{"compound": "a-Sb42Se39As19", "method": "r²SCAN with HSE06's shift", "remark": "a learned potential made the glass; this method failed a lab check: Tauc gap, between like materials", "computed Tauc gap [eV]": 0.918}
{"compound": "a-ZrO2-TiO2-Bi2O3 (molar ratio 52.6:42.1:5.3)", "method": "r²SCAN with HSE06's shift", "remark": "a learned potential made the glass", "computed Tauc gap [eV]": 4.19}
{"compound": "a-B2O3-SiO2-Al2O3 (molar ratio 28.8:48.5:22.7)", "method": "r²SCAN with HSE06's shift", "remark": "a learned potential made the glass", "computed Tauc gap [eV]": 7.05, "index of refraction (n) for 633 nm light": 1.510}
{"compound": "a-Ge37Se37Te26", "method": "r²SCAN with HSE06's shift", "remark": "a learned potential made the glass; this method failed a lab check: Tauc gap, between like materials", "computed Tauc gap [eV]": 0.785}
{"compound": "a-SiO2-Al2O3-Y2O3 (molar ratio 72.6:19.1:8.3)", "method": "r²SCAN with HSE06's shift", "remark": "a learned potential made the glass", "computed Tauc gap [eV]": 6.61, "index of refraction (n) for 633 nm light": 1.586}
{"compound": "a-Te64Si21Sb15", "method": "r²SCAN with HSE06's shift", "remark": "a learned potential made the glass; this method failed a lab check: Tauc gap, between like materials", "computed Tauc gap [eV]": 1.05}
{"compound": "amorphous B44Si30Al26 oxynitride with 23% N", "method": "r²SCAN with HSE06's shift", "remark": "a learned potential made the glass", "computed Tauc gap [eV]": 5.88, "index of refraction (n) for 633 nm light": 1.627}
{"compound": "a-ZrO2-SiO2 (molar ratio 60:40)", "method": "r²SCAN with HSE06's shift", "remark": "a learned potential made the glass", "computed Tauc gap [eV]": 5.50, "index of refraction (n) for 633 nm light": 1.881}
{"compound": "a-As25Sb25Se50", "method": "r²SCAN with HSE06's shift", "remark": "a learned potential made the glass; this method failed a lab check: Tauc gap, between like materials", "computed Tauc gap [eV]": 1.18}
{"compound": "a-Se35Te29Sb21Ge15", "method": "r²SCAN with HSE06's shift", "remark": "a learned potential made the glass; this method failed a lab check: Tauc gap, between like materials", "computed Tauc gap [eV]": 1.13}
{"compound": "a-CaO-B2O3-SiO2 (molar ratio 47.1:17.6:35.3)", "method": "r²SCAN with HSE06's shift", "remark": "a learned potential made the glass", "computed Tauc gap [eV]": 6.52, "index of refraction (n) for 633 nm light": 1.613}
{"compound": "a-Se60Ga25Si15", "method": "r²SCAN with HSE06's shift", "remark": "a learned potential made the glass; this method failed a lab check: Tauc gap, between like materials", "computed Tauc gap [eV]": 1.96}
{"compound": "a-ZnO-SiO2-WO3-MgO (molar ratio 50:25:20:5)", "method": "r²SCAN with HSE06's shift", "remark": "a learned potential made the glass", "computed Tauc gap [eV]": 4.45, "index of refraction (n) for 633 nm light": 1.819}
{"compound": "a-PbO-Bi2O3-Al2O3-TeO2 (molar ratio 53.8:11.7:5.3:29.2)", "method": "r²SCAN with HSE06's shift", "remark": "a learned potential made the glass", "computed Tauc gap [eV]": 3.16, "index of refraction (n) for 633 nm light": 2.261}
{"compound": "amorphous Zn42Ge30Si20In8 oxide", "method": "r²SCAN with HSE06's shift", "remark": "a learned potential made the glass", "computed Tauc gap [eV]": 3.56, "index of refraction (n) for 633 nm light": 1.789}
{"compound": "a-Se71Ge29", "method": "r²SCAN with HSE06's shift", "remark": "a learned potential made the glass; this method failed a lab check: Tauc gap, between like materials", "computed Tauc gap [eV]": 1.69}